DFT results

Compound	System	Functional	Remark	Result
freestanding HfO₂ membrane with (111) faces and 5 cation layers, derived from the polar oIII polymorph (Pca2_1)	[001] polar axis, 1×2 in-plane cell, 1 F⁻ per 90 Å² cell added to the positive side, each paired with one F replacing O on the negative side	r2SCAN+rVV10	not checked against measurements	average M–O_4c bond length on the negative polar face 2.18 angstrom; mean net atomic charge from Bader analysis for oxygen bonded to 4 cations on the face at the negative end of the polarisation -1.33 e
slab model of the monoclinic Hf₀.₅Zr₀.₅O₂ (1̄11) surface (P21/c, free-standing, 5 cation layers)	Hf/Zr in alternate layers, double-sided adsorption, 3 NH₃ per side, cell area 44 Å²	r2SCAN+rVV10	not checked against measurements; sensitive to the arrangement of H	average M–O_4c bond length at the higher-vacuum-level surface 2.18 angstrom; average net Bader charge of O with 4 cation neighbors at the face with the higher E_vac -1.35 e; avg. bond length of OH bound to 1 cation (higher-E_vac face) 2.16 angstrom; average net Bader charge of OH with 1 cation neighbor at the higher-vacuum-level surface -0.73 e